crystal, symmetry, system, functional, remark, result
Ti6CoCu5 intermetallic, #12, -, MACE-MPA-0 (machine-learned potential), doubtful: it relaxed to a cell whose proportions differ from the given one's by over 8%, cell volume per atom 14.2 Å3/atom
Ca2Nb2O7, Fd-3m, "Si substituting for O (next to 4 Ca), 1 in 28", MACE-MPA-0 (machine-learned potential), -, substitution energy 9.12 eV
tantalum cobalt nickel silicide (TaCoNiSi3), #160, "(11-20) face, 9.6-Å-thick slab", DFT (r2SCAN), -, DOS within ~0.2 eV of EF 0.314 states/eV per atom
tetragonal scheelite BVO, -, -, r2SCAN+D3(BJ)-ATM+SOC, -, theoretical maximum bandgap in the neighbourhood of the Fermi energy 2.277 eV; theoretical gap between the highest occupied and lowest unoccupied levels 2.277 eV
RbP2H3O6, P-1, "Si substituting for P (site 2 of 2), 1 in 4", r2SCAN+rVV10, -, total spin moment per cell 1 Bohr magnetons; highest spin moment of any atom 0.119 Bohr magnetons
Zr4V8W4C5N3, #42, -, DFT (PBEsol), -, theoretical band gap Eg 0.00 eV
Ba2AgPd3Zn4 intermetallic, #21, -, SevenNet-0 (machine-learned potential), -, ΔHf -0.46 eV/atom
Co2Pt3Cu intermetallic, #123, -, EV93, -, DOS within ~0.2 eV of EF 0.777 states/eV per atom; spin polarisation of the electronic states near the Fermi level -53.96 %; highest spin moment of any atom 1.983 Bohr magnetons
rhenium iron phosphide (ReFeP), -, "(010)-oriented film, t ≈ 8 Å, outermost Fe atoms replaced with Ru", PBEsol+DMFT, -, largest paramagnetic-state d-shell local moment at long times 0.238 Bohr magnetons; instantaneous d-shell moment (maximum over sites) 1.664 Bohr magnetons; mass enhancement factor 1.146
Ti2Ni intermetallic, #227, "Ge_Ni defect, 1 in every 8 substituted", r2SCAN+rVV10, -, DOS within ~0.4 eV of EF 1.155 states/eV per atom
barium zinc bismuth antimonide (BaZnBiSb), #12, -, DFT (r2SCAN), -, lattice parameter a 6.469 Å; lattice constant b 6.469 Å; lattice parameter c 12.45 Å
strontium zirconium titanium oxide (Sr2ZrTiO6), #225, -, rigid-ion Morse (force field), -, cell volume per atom 13.1 Å3/atom